Simulation summary

At the r2SCAN level, Ca2SF2 (P-3m1, #164) shows a frequency of the lowest Γ-point optical mode (negative values denote imaginary frequencies) of 159.3 1/cm, a Tr(κL)/3 at 300 K of 7.582 W m⁻¹ K⁻¹, a κL (⊥ c, 300 K) of 6.995 W m⁻¹ K⁻¹, a lattice thermal conductivity κL along c at 300 K of 8.755 W m⁻¹ K⁻¹ and a mean κ_lat of the monoisotopic crystal at T = 300 K of 7.669 W m⁻¹ K⁻¹.
At the HSE06 level, Ni2Ga2Al (P-3m1) (+1% biaxial strain in the (0001) plane, other dimensions held) shows a frequency of the lowest Γ-point optical mode (negative values denote imaginary frequencies) of 147.8 1/cm.
According to mBEEF, Nb5Cr (P4/mmm) has a calculated VBM–CBM gap of 0.0 eV.
According to HSE06, Ag7TaO6 (R3, #146) has a calculated lowest direct band-gap energy E_dir of 1.851 eV.
At the r2SCAN level, Mg3VO4 (P2/c, #13) ((100) biaxial strain, ε = -3.6%) shows a cell volume per atom of 9 Å3/atom.
At the PBEsol level, Mo2CoP (Amm2, #38) shows a calculated density of 8.972 g/cm3, an avg. NN distance rNN of 2.282 Å, an a-axis lattice constant of 3.324 Å, a b-axis lattice constant of 3.508 Å, a lattice parameter c of 8.947 Å and a d_avg (Mo site to first-shell neighbours) of 2.649 Å.
At the PET-OMAD-S (machine-learned potential) level, Na4Mg2Zn2Sb3As (Fmm2, #42) (remark: doubtful: the cell and its end members may not have kept one structure) shows an energy relative to the composition-weighted average of Na2MgZnAs2 and Na2MgZnSb2 in their P-4m2 forms of 0.748 meV atom⁻¹.
At the PBEsol level, SnPbGe3Si3 (Pm, #6) shows a K0 of 62 GPa.
According to r2SCAN, ordered Ba0.5Sr0.5Mg (P4/mmm, #123) has a ΔEf of 0.0 eV per atom.
At the MACE-MPA-0 (machine-learned potential) level, Sc2InAlN4 (Pm, #6) (-2% axial strain in the [010] direction) shows a strain energy of 2.480 meV atom⁻¹ and a uniaxial stress (+ tensile, − compressive) of -2.980 GPa.
At the LDA level, rhombohedral Sb2Te3 (-1.6% axial strain in the [1-100] direction) shows a strain energy of 1.414 meV atom⁻¹ and a uniaxial stress (+ tensile, − compressive) of -0.907 GPa.
At the HSE06 level, BaZnIn3 (I4mm, #107) shows a cell volume per atom of 28 Å3/atom.
According to HISS, Au2AgZn (P4/mmm, #123) (at 8 GPa) has a frequency of the lowest Γ-point optical mode (negative values denote imaginary frequencies) of 75.48 1/cm.
At the rVV10 level, SnPtS2TeSe (C2/m, #12) (+2.4% axial strain in the [010] direction) shows a cell volume per atom of 25 Å3/atom.
According to PBEsol, ZrTa2Mo (P4/mmm, #123) has a K0 of 171 GPa.
At the PET-OMat-S (machine-learned potential) level, Al2In (C2/m, #12) shows a polycrystalline shear modulus in the Voigt-Reuss-Hill approximation of 12.26 GPa, an E_VRH of 33.86 GPa, a Hill-averaged Poisson ratio of 0.381, a polycrystalline longitudinal sound velocity of 3.751 km s⁻¹, a transverse wave speed cT in a polycrystalline solid of 1.645 km s⁻¹ and a θD from the mean sound velocity of 201.6 K.
According to HSE06, GeSiC (Imm2, #44) (+3% axial strain in the [100] direction) (remark: doubtful) has a calculated VBM–CBM gap of 0.4 eV.
According to HSE06, Y3IrZn2 (P4/mmm, #123) has a frequency of the lowest Γ-point optical mode (negative values denote imaginary frequencies) of 74.87 1/cm.
At the PBEsol level, Ca2O2Cl3 (C2/m, #12) shows a θD from the mean sound velocity of 235.4 K.
At the HSE06 level, Ni2AuSn (Fm-3m) shows a cell volume per atom of 14 Å3/atom.
According to r2SCAN, Cu4Ni (C2/m, #12) has a λ of 0.092 and an electron MFP at 300 K of 35.41 nm.
According to PBEsol, Ag2Ni3Zn (P4/mmm, #123) has a K0 of 165 GPa.
According to HSE06, Y2Cu2In (Immm, #71) (remark: without LO-TO splitting) has a highest Γ-point phonon frequency of 196 1/cm.
At the r2SCAN+D3(BJ) level, InGaTe2 (P3m1) (+1.2% biaxial strain in the (0001) plane) shows a frequency of the lowest Γ-point optical mode (negative values denote imaginary frequencies) of 16.76 1/cm.